Computed values

r2SCAN+rVV10 predicts that Mg-doped wurtzite Al₀.₆₇Sc₀.₃₃N with 12.5% cation substitution and compensating N vacancies on 4.17% of N sites (cell and ions relaxed to zero stress, single Al₂₆Sc₁₆Mg₆N₄₆ SQS cell) has a mean Bader charge of Al of 2.49 e, a mean Bader charge of Sc of 1.87 e, a mean Bader charge of Mg of 1.68 e and a mean Bader charge of N of -2.28 e.